Simulation summary

At the r2SCAN+rVV10 level, the reaction Si3H8(g) → SiH(SiH3)2* + H* (dissociative adsorption) at the two atoms of one dimer (bare Si and bare Si) on clean Si(001)-2x1 (2.36 nm² surface cell) shows a length of the new Si-Si bond in the product of 2.34 Å and a length of the new H-Si bond in the product of 1.49 Å.